| crystal | case | theory | remark | base-10 logarithm of the per-site reverse rate constant in s⁻¹ at 300 °C and unit coverages |
|---|---|---|---|---|
| the reaction BHBr2* → BBr2* + H* on Mo(111) | - | harmonic transition-state theory on rev-vdW-DF2 | this method missed its lab check on barriers; only an estimate, as no saddle converged; further bonds break past the saddle | 10.3 |
| HCN* decomposition into CN* and H* on iridium (111) precovered with 6.8 CN nm⁻² | 1.03 nm² cell | harmonic transition-state theory on rev-vdW-DF2 | this method missed its lab check on clean surfaces' barriers; the layer rearranges into a higher form than its reference, and a lower one may exist; the barrier may be too high, as the path starts above the reactants' lowest state; the search may have missed a lower arrangement of the layer | 8.3 |
| the reaction Ru(cyclo[CH2CHCHCHCHCH])* → Ru* + cyclo[CH2CHCHCHCHCH]* on Ru(10-15) precovered with 11.8 O per nm² | 1.35 nm² cell | harmonic transition-state theory on optB88-vdW//rev-vdW-DF2 | the same calculation in rev-vdW-DF2 missed its lab check on clean surfaces' barriers; the layer rearranges into a higher form than its reference, and a lower one may exist; an adsorbed state may be short-lived; the barrier may be too high, as the path starts above the reactants' lowest state; the search may have missed a lower arrangement of the layer; a lower path may have been missed; only an estimate, as no saddle converged | -0.2 |